Compound & Symmetry & Method & Remark & Formation energy per atom [eV/atom] \\
\hline
Al$_2$FePd & P4/mmm & HSE06 & - & -0.51 \\
In$_4$NiPd$_3$ & Im$\bar{3}$m & SCAN & doubtful: it includes the strain energy of another functional's geometry & -0.41 \\
CdS$_3$SeZn$_3$ & P3m1 & r2SCAN & - & -0.89 \\
Ag$_2$GeSeTe & P2$_1$/m & PBEsol & - & -0.04 \\
ordered CdS$_{0.6}$Te$_{0.4}$ & I$\bar{4}$m2 & r2SCAN & - & -0.69 \\
HfSe2I2 & C2/m & r2SCAN+D3(BJ)-ATM & - & -1.11 \\
TiNbN & P4/nmm & PET-OMat-S (machine-learned potential) & - & -1.13 \\
Hf2ZrS2Te2Se2 & C2/m & LDA & doubtful: it includes the strain energy of another functional's geometry & -1.28 \\
AgO$_2$Sb & C2/c & vdW-DF2 & - & -1.08 \\
ordered MgS$_{0.2}$Se$_{0.8}$ & Immm & PBEsol+D3(BJ) & doubtful: it includes the strain energy of another functional's geometry & -1.35 \\
AsAuMg$_2$ & Fm$\bar{3}$m & MACE-MPA-0 (machine-learned potential) & - & -0.40 \\
GaBAsSb & Cc & r2SCAN & - & -0.01 \\
B$_2$Ga$_2$N$_3$Sb & R3m & r2SCAN & - & -0.05 \\
ordered InAs$_{0.25}$Sb$_{0.75}$ & Amm2 & PET-MAD-S 1.6 (machine-learned potential) & - & -0.26 \\
CaI$_6$Th & C2/m & r2SCAN+D3(BJ) & - & -1.83 \\
BrCl$_3$CsOTa & P1 & SevenNet-l3i5+D3(BJ) (machine-learned potential) & - & -1.91 \\
CdPbS$_3$Sn & Pmn2$_1$ & r2SCAN & - & -0.62 \\
AsRhTi & P$\bar{6}$2m & TPSS & doubtful: it includes the strain energy of another functional's geometry & -0.85 \\
KLi3TiS4 & P-43m & HSE06 & - & -1.48 \\
Ge$_2$MgPdY & I$\bar{4}$m2 & HSE06 & - & -0.82 \\
CsAgCdTe2 & I-4m2 & BLYP & doubtful: it includes the strain energy of another functional's geometry & -0.61 \\
B$_2$CdO$_6$Si & R$\bar{3}$ & r2SCAN & - & -2.44 \\
Ba$_2$Pt$_2$Zn & R$\bar{3}$m & r2SCAN+rVV10 & - & -0.63 \\
Ga$_2$SSb$_2$SeTe$_4$ & P2/m & r2SCAN+D4 & doubtful: it includes the strain energy of another functional's geometry & -0.22 \\